Calculated properties

Compound, Space group, Method, Result
Ga2In5, P-1, r²SCAN, elastic constant (C11) 60.9 GPa; elastic constant (C12) 36.3 GPa; elastic constant (C13) 26.5 GPa; elastic constant (C22) 53.8 GPa; elastic constant (C23) 38.4 GPa; elastic constant (C33) 56.0 GPa
C12H16Br2CuN4O2, P-1, r²SCAN+rVV10, elastic constant (C45) 0.6 GPa; elastic constant (C46) 2.1 GPa; elastic constant (C56) -0.5 GPa
C13H11CuN3O5S, P1, r²SCAN+rVV10, elastic constant (C11) 15.2 GPa; elastic constant (C12) 10.8 GPa; elastic constant (C13) 6.2 GPa; elastic constant (C22) 20.7 GPa; elastic constant (C23) 10.8 GPa; elastic constant (C33) 29.8 GPa
K2CrH2F8, P21/c, r²SCAN+U, elastic constant (C11) 36.5 GPa; elastic constant (C12) 17.8 GPa; elastic constant (C13) 10.3 GPa; elastic constant (C22) 42.5 GPa; elastic constant (C23) 10.9 GPa; elastic constant (C33) 24.7 GPa
PdCuTe4, P2/m, r²SCAN, elastic constant (C44) 25.5 GPa; elastic constant (C55) 27.4 GPa; elastic constant (C66) 32.8 GPa; elastic constant (C15) 13.5 GPa; elastic constant (C25) 12.7 GPa; elastic constant (C35) -0.2 GPa
Sc5As4Te, Immm, r²SCAN, elastic constant (C11) 164 GPa; elastic constant (C12) 31.8 GPa; elastic constant (C13) 66.3 GPa; elastic constant (C22) 194 GPa; elastic constant (C23) 31.2 GPa; elastic constant (C33) 160 GPa
CaNb2O11P2, C2/c, r²SCAN, elastic constant (C44) 40.6 GPa; elastic constant (C55) 54.9 GPa; elastic constant (C66) 49.1 GPa; elastic constant (C15) -10.4 GPa; elastic constant (C25) -15.1 GPa; elastic constant (C35) -6.8 GPa
C3H10CaCl2N2O4, P-1, r²SCAN+rVV10, elastic constant (C11) 31.9 GPa; elastic constant (C12) 17.9 GPa; elastic constant (C13) 15.5 GPa; elastic constant (C22) 24.4 GPa; elastic constant (C23) 17.4 GPa; elastic constant (C33) 48.6 GPa
C16H22Ce2O14P4, P-1, r²SCAN+rVV10, elastic constant (C45) -2.9 GPa; elastic constant (C46) -1.1 GPa; elastic constant (C56) -1.6 GPa
NaH6TeO6F, R3, r²SCAN+rVV10, elastic constant (C11) 62.2 GPa; elastic constant (C12) 21.0 GPa; elastic constant (C13) 33.4 GPa; elastic constant (C33) 92.1 GPa; elastic constant (C44) 25.5 GPa; elastic constant (C14) -6.7 GPa
NiCrSe4, C2/m, r²SCAN+rVV10, elastic constant (C11) 48.6 GPa; elastic constant (C12) 43.2 GPa; elastic constant (C13) 39.7 GPa; elastic constant (C22) 113 GPa; elastic constant (C23) 37.1 GPa; elastic constant (C33) 93.2 GPa
AgCoZr4, P4/mmm, r²SCAN, elastic constant (C11) 194 GPa; elastic constant (C12) 54.6 GPa; elastic constant (C13) 89.1 GPa; elastic constant (C33) 147 GPa; elastic constant (C44) 66.8 GPa; elastic constant (C66) 42.0 GPa